Simulation summary

At the r2SCAN-D4//ωB97X-D3(BJ) (ωB97X-V for some structures) level, the exchange reaction MoCl4(g) + SiH2Cl2(g) → MoHCl3(g) + SiHCl3(g) (remark: not checked against measurements) shows an enthalpy barrier at 298 K with respect to the free reactants on the triplet potential energy surface of 84.4 kJ/mol.